DFT results

With HSE06 on r2SCAN geometries, we obtain for interstitial Ge in amorphous SiOCN containing 11% H (charge +1, Fermi level at mid-gap, mean over cells' lowest sites) (remark: not checked against measurements; the glass is a bond-switching model) a solution energy (against a free Ge atom) of -1.06 eV.

Calculations on an extra Mn atom in organosilicate glass (SiCOH) with CH<sub>2</sub> as a quarter of its bridges (charge +2, Fermi level at mid-gap, mean over cells' lowest sites) with r2SCAN+rVV10 on r2SCAN geometries (remark: not checked against measurements; the glass is a bond-switching model) yield a solution energy (against bulk Mn) of 3.12 eV and a solution energy (against a free Mn atom) of -0.34 eV.

Calculations on an extra Ca atom in amorphous LaAlO3 (charge +2, Fermi level at mid-gap, mean over cells' lowest sites) with PBEsol on r2SCAN geometries (remark: not checked against measurements; a learned potential made the glass) yield a solution energy (against bulk Ca) of -3.13 eV and a solution energy (against a free Ca atom) of -5.24 eV.

With RPBE on rescaled r2SCAN geometries, we obtain for C bound to the Ti vacancy in pentatitanium trisilicide (Ti<sub>5</sub>Si<sub>3</sub>) [P6<sub>3</sub>/mcm, #193] (the lowest of the inequivalent Ti sites, C next to 5 Ti, including the vacancy's formation, C taken from CH4 with release of H2, removed Ti referred to the pure element) (remark: not checked against measurements; a site further from the vacancy may bind it more) a solution energy (without zero-point energy) of 3.69 eV and a solution energy (with zero-point energy from r2SCAN) of 3.13 eV.

With PBEsol on r2SCAN geometries, we obtain for a molybdenum interstitial in titanium carbosilicide (Ti<sub>3</sub>SiC<sub>2</sub>) [P6<sub>3</sub>/mmc, #194] (remark: not checked against measurements) a solution energy (against bulk Mo) of 2.27 eV.

Calculations on a substitutional palladium impurity in titanium (Ti) [P6<sub>3</sub>/mmc, #194] with PBEsol on r2SCAN geometries (remark: not checked against measurements) yield a solution energy (against bulk Pd) of -0.92 eV.

Calculations on one N2 molecule in Ga<sub>2</sub>O<sub>3</sub> glass (at one cell's lowest site, centred 2.12 Å from the nearest atom of the undisturbed glass, closest contact N to O 2.47 Å) with rev-vdW-DF2 on r2SCAN+rVV10 geometries (remark: not checked against measurements; a learned potential made the glass) yield a solution energy (from the free gas, negative if bound) of 1.22 eV.

Calculations on Na on Au's site in Au [Fm-3m] with optB86b-vdW on r2SCAN geometries (remark: not checked against measurements) yield a solution energy (against bulk Na) of -0.73 eV.

Calculations on cadmium at the silicon position in dinickel silicide (Ni<sub>2</sub>Si) [Pnma, #62] with PBEsol on r2SCAN geometries (remark: not checked against measurements) yield a solution energy (against bulk Cd and bulk Si) of 2.34 eV.

Calculations on hafnium at the molybdenum position in trimolybdenum silicide (Mo<sub>3</sub>Si) [Pm-3n, #223] (rich limits set by the pure elements or spontaneous vacancies, ignoring other compounds) with PBEsol on r2SCAN geometries (remark: not checked against measurements) yield a solution energy (Mo-rich, Hf from bulk Hf) of -0.10 eV and a solution energy (Si-rich, Hf from bulk Hf) of -0.60 eV.

With RPBE on r2SCAN geometries, we obtain for Ag on N's site in Nb4N3 [I4/mmm] (the lowest of the inequivalent sites, rich limits set by the pure elements or spontaneous vacancies, ignoring other compounds) (remark: not checked against measurements) a solution energy (Nb-rich, Ag from bulk Ag) of 5.97 eV and a solution energy (N-rich, Ag from bulk Ag) of 7.80 eV.

Calculations on germanium at the aluminum position in vanadium aluminium carbide (V<sub>2</sub>AlC) [P6<sub>3</sub>/mmc, #194] with RPBE on r2SCAN geometries (remark: not checked against measurements) yield a solution energy (against bulk Ge and bulk Al) of 0.15 eV.

With optB86b-vdW on r2SCAN geometries, we obtain for Nb on Ni's site in NiSi [Pnma] (remark: not checked against measurements) a solution energy (against bulk Nb and bulk Ni) of 1.82 eV.

Calculations on cadmium at the copper position in copper dialuminide (CuAl<sub>2</sub>) [I4/mcm, #140] with PBEsol on r2SCAN geometries (remark: not checked against measurements) yield a solution energy (against bulk Cd and bulk Cu) of 1.60 eV.

With optB86b-vdW on r2SCAN geometries, we obtain for indium at the carbon position in tungsten monocarbide (WC) [P-6m2, #187] (rich limits set by the pure elements or spontaneous vacancies, ignoring other compounds) (remark: not checked against measurements) a solution energy (W-rich, In from bulk In) of 10.22 eV and a solution energy (C-rich, In from bulk In) of 10.71 eV.

Calculations on one He atom in TiSi<sub>2</sub>O<sub>6</sub> glass (at one cell's lowest site, centred 3.04 Å from the nearest atom of the undisturbed glass, closest contact He to O 3.03 Å) with r2SCAN+rVV10 (remark: not checked against measurements; a learned potential made the glass) yield a solution energy (from the free gas, negative if bound) of -0.04 eV and a zero-point correction to the solution energy of 0.02 eV.

With optB86b-vdW on r2SCAN geometries, we obtain for Hf on Zr's site in ZrB2 [P6/mmm] (remark: not checked against measurements; may not be converged with the cell's size) a solution energy (against bulk Hf and bulk Zr) of 0.04 eV.

With r²SCAN, we obtain for cadmium at the titanium position in RuTi [Pm-3m, #221] (rich limits set by the pure elements or spontaneous vacancies, ignoring other compounds) (remark: not checked against measurements; may not be converged with the cell's size) a solution energy (Ru-rich, Cd from bulk Cd) of 0.41 eV and a solution energy (Ti-rich, Cd from bulk Cd) of 2.11 eV.

Calculations on palladium at the carbon position in tungsten hemicarbide (W<sub>2</sub>C) [P-31m, #162] (the lowest of the inequivalent sites, rich limits set by the pure elements or spontaneous vacancies, ignoring other compounds) with r²SCAN (remark: not checked against measurements) yield a solution energy (W-rich, Pd from bulk Pd) of 4.77 eV and a solution energy (C-rich, Pd from bulk Pd) of 4.86 eV.

Calculations on scandium at the ruthenium position in ruthenium monoaluminide (RuAl) [Pm-3m, #221] (rich limits set by the pure elements or spontaneous vacancies, ignoring other compounds) with RPBE on r2SCAN geometries (remark: not checked against measurements) yield a solution energy (Ru-rich, Sc from bulk Sc) of 0.33 eV and a solution energy (Al-rich, Sc from bulk Sc) of -0.93 eV.

Calculations on gold at the tantalum position in Ta<sub>5</sub>N<sub>6</sub> [P6<sub>3</sub>/mcm, #193] (the lowest of the inequivalent sites) with RPBE on r2SCAN geometries (remark: not checked against measurements) yield a solution energy (against bulk Au and bulk Ta) of 5.16 eV.

With PBEsol on rescaled r2SCAN geometries, we obtain for interstitial B in MoP [P-6m2] (most stable site, B next to 3 P and 6 Mo, B taken from B2H6 with release of H2) (remark: not checked against measurements) a solution energy (without zero-point energy) of 2.36 eV and a solution energy (with zero-point energy from r2SCAN) of 2.02 eV.

With r²SCAN, we obtain for Nb interstitial in a-Ta<sub>75</sub>Si<sub>25</sub> (relaxed from the largest voids, mean over sites) (remark: not checked against measurements; a learned potential made the glass) a solution energy (against bulk Nb) of 1.31 eV.

With optB86b-vdW on r2SCAN geometries, we obtain for rhenium at the silicon position in titanium monosilicide (TiSi) [Pnma, #62] (remark: not checked against measurements) a solution energy (against bulk Re and bulk Si) of 2.40 eV.